KBa3S3Cl in R3m by vdW-DF-cx → ρ 3.72 g cm⁻³, formation energy ΔEcp relative to the most competing phases 76 meV atom⁻¹
Ca3CdN in Pm-3m by r2SCAN → ρ 3.43 g cm⁻³, formation energy ΔEcp relative to the most competing phases 7 meV atom⁻¹, cohesive energy Ec 3.11 eV per atom
stannite CuZn2GaS4 by r2SCAN → ρ 4.27 g cm⁻³, formation energy ΔEcp relative to the most competing phases 3 meV atom⁻¹, cohesive energy Ec 3.53 eV per atom
ThRuSi2 in Cmcm by PBEsol → ρ 8.84 g cm⁻³, N(EF) 0.68 per eV per atom
VH in I-4m2 by r2SCAN → ρ 5.23 g cm⁻³, formation energy ΔEcp relative to the most competing phases 13 meV atom⁻¹, cohesive energy Ec 3.77 eV per atom, N(EF) 0.13 per eV per atom; vs experiment: VH (phase not stated): density = 5.4 g/cm³
BiTeCl in Pnma by r2SCAN+rVV10 → ρ 6.30 g cm⁻³, formation energy ΔEcp relative to the most competing phases 59 meV atom⁻¹, cohesive energy Ec 2.78 eV per atom
CaAs9 in R-3m by r2SCAN → ρ 5.62 g cm⁻³, formation energy ΔEcp relative to the most competing phases 234 meV atom⁻¹, cohesive energy Ec 2.83 eV per atom, N(EF) 0.46 per eV per atom
YbPdH3 in Pm-3m by r2SCAN → ρ 9.32 g cm⁻³, formation energy ΔEcp relative to the most competing phases 12 meV atom⁻¹, cohesive energy Ec 3.19 eV per atom
YbInBi in P4/nmm by r2SCAN → ρ 9.45 g cm⁻³, formation energy ΔEcp relative to the most competing phases 94 meV atom⁻¹, cohesive energy Ec 2.78 eV per atom, N(EF) 0.91 per eV per atom
CaSn3S4 in Cmc2_1 by r2SCAN+rVV10 → ρ 4.57 g cm⁻³, cohesive energy Ec 4.08 eV per atom
Lu5Re2C7 in Cmmm by r2SCAN → ρ 11.89 g cm⁻³, formation energy ΔEcp relative to the most competing phases -39 meV atom⁻¹, cohesive energy Ec 6.98 eV per atom, N(EF) 0.19 per eV per atom
ReAlSi in P4/nmm by r2SCAN+rVV10 → ρ 9.94 g cm⁻³, formation energy ΔEcp relative to the most competing phases -130 meV atom⁻¹, cohesive energy Ec 6.04 eV per atom
SrRh6Bi4 in P-6m2 by r2SCAN → ρ 11.65 g cm⁻³, formation energy ΔEcp relative to the most competing phases 62 meV atom⁻¹, cohesive energy Ec 4.19 eV per atom, N(EF) 0.51 per eV per atom
CaGaGe in P6_3/mmc by r2SCAN → ρ 4.56 g cm⁻³, formation energy ΔEcp relative to the most competing phases -22 meV atom⁻¹, cohesive energy Ec 3.55 eV per atom, N(EF) 0.24 per eV per atom
V2O5 in P4/n by r2SCAN → ρ 3.41 g cm⁻³, formation energy ΔEcp relative to the most competing phases -67 meV atom⁻¹, cohesive energy Ec 5.84 eV per atom; vs experiment: V2O5 (orthorhombic, Pmmn): density = 3.35 g/cm³ (theoretical density), cohesive energy = 3802 kJ/mol, or 5.629 eV per atom (atomization energy at 0 K)
Zr3Sn in P6_3/mmc by r2SCAN → ρ 7.30 g cm⁻³, formation energy ΔEcp relative to the most competing phases 37 meV atom⁻¹, cohesive energy Ec 5.47 eV per atom, N(EF) 0.80 per eV per atom